Ir in place of one Ru atom 0.7 Å below the Ru(10-10) surface; rev-vdW-DF2 (remark: this method missed its lab check on pure metals); ΔE_sub (Ir from Ir(s), Ru to Ru(s)) -0.30 eV; energy of the impurity at this site relative to the same kind of site 4.6 Å deep (negative means more stable here) -0.06 eV
substitutional As on one Si site 0.4 Å below the Si-terminated ZrSi2(021) surface, axes c < a < b; rev-vdW-DF2 (remark: this method missed its lab check on pure metals); E_subst for As replacing Si, with μ(As) = E(AsH3, gas) − (3/2)E(H2, gas) and μ(Si) = E(solid Si) per atom -1.90 eV; energy of the impurity at this site relative to the same kind of site 5.3 Å deep (negative means more stable here) -0.93 eV
(112) slab of tetragonal MoSi2 with one Nb atom substituted at the Mo site 5.0 Å below its Si-terminated surface; RPBE on rescaled rev-vdW-DF2 geometries (remark: the same calculation in rev-vdW-DF2 missed its lab check on pure metals); ΔE_sub (Nb from Nb(s), Mo to Mo(s)) 0.27 eV
Pd on Zr's site in amorphous Ru50Zr50, mean over sites; PBEsol on r²SCAN geometries (remark: not checked against measurements; a learned potential made the glass; only 1 site gave a value); substitution energy with bulk Pd and bulk Zr as reference states 0.98 eV
Zr on Ti's site in amorphous Ti47N33O20, mean over sites; RPBE on r²SCAN geometries (remark: not checked against measurements; a learned potential made the glass); substitution energy with bulk Zr and bulk Ti as reference states 0.24 eV
Pd substituted for one Si atom 5.1 Å below the Si-terminated C49-TiSi2(021) surface, setting with a < c < b; BEEF-vdW on rescaled rev-vdW-DF2 geometries (remark: the same calculation in rev-vdW-DF2 missed its lab check on pure metals; the real surface would probably be partly covered by its own adatoms); ΔE_sub (Pd from Pd(s), Si to Si(s)) 0.17 eV
Ir-for-Ti substitution at one site 2.2 Å below the TiN(100) surface; rev-vdW-DF2 (remark: this method missed its lab check on pure metals); ΔE_sub (Ir from Ir(s), Ti to Ti(s)) 6.48 eV; energy of the impurity at this site relative to the same kind of site 4.2 Å deep (negative means more stable here) -0.44 eV
amorphous Ni50Ta50 with one Ni atom replaced by Na, mean value over the sites sampled; PBEsol on r²SCAN geometries (remark: not checked against measurements; a learned potential made the glass; only 2 sites gave a value); substitution energy with bulk Na and bulk Ni as reference states 3.83 eV
Hf substituted for one Ta atom 3.3 Å beneath the N-terminated (10-11) surface of ε-TaN; RPBE on rescaled rev-vdW-DF2 geometries (remark: the same calculation in rev-vdW-DF2 missed its lab check on pure metals); ΔE_sub (Hf from Hf(s), Ta to Ta(s)) -0.60 eV
amorphous W36Si14N50 with one W atom replaced by Be, mean value over the sites sampled; RPBE on r²SCAN geometries (remark: not checked against measurements; a learned potential made the glass); substitution energy with bulk Be and bulk W as reference states -1.04 eV
substitutional Hf atom in the top layer of Mo(100); BEEF-vdW on rescaled rev-vdW-DF2 geometries (remark: the same calculation in rev-vdW-DF2 missed its lab check on pure metals); ΔE_sub (Hf from Hf(s), Mo to Mo(s)) -1.07 eV; energy of the impurity at this site relative to the same kind of site 4.6 Å deep (negative means more stable here) -1.01 eV
one Ag atom filling a single Ti vacancy 0.8 Å beneath the Si/Ti-terminated (210) facet of TiSi, b < c < a setting; r²SCAN+rVV10 on rescaled rev-vdW-DF2 geometries (remark: the same calculation in rev-vdW-DF2 missed its lab check on pure metals); ΔE_sub (Ag from Ag(s), Ti to Ti(s)) 2.29 eV; energy of the impurity at this site relative to the same kind of site 5.1 Å deep (negative means more stable here) -1.26 eV
Rh in place of one Nb atom 2.2 Å below the Nb(110) surface; RPBE on rescaled rev-vdW-DF2 geometries (remark: the same calculation in rev-vdW-DF2 missed its lab check on pure metals); ΔE_sub (Rh from Rh(s), Nb to Nb(s)) -0.86 eV; energy of the impurity at this site relative to the same kind of site 4.6 Å deep (negative means more stable here) 0.46 eV
Nb_Si in Ti5Si3(0001) (Si/Ti-terminated, site depth 5.1 Å); BEEF-vdW on rescaled rev-vdW-DF2 geometries (remark: the same calculation in rev-vdW-DF2 missed its lab check on pure metals); ΔE_sub (Nb from Nb(s), Si to Si(s)) 3.37 eV
amorphous Ti47N33O20 with one Ti atom replaced by Sb, mean value over the sites sampled; RPBE on r²SCAN geometries (remark: not checked against measurements; a learned potential made the glass); substitution energy with bulk Sb and bulk Ti as reference states 5.46 eV
amorphous Ru37Ta37N26 with one Ru atom replaced by Bi, mean value over the sites sampled; DFT (r2SCAN) (remark: not checked against measurements; a learned potential made the glass; only 2 sites gave a value); substitution energy with bulk Bi and bulk Ru as reference states 1.93 eV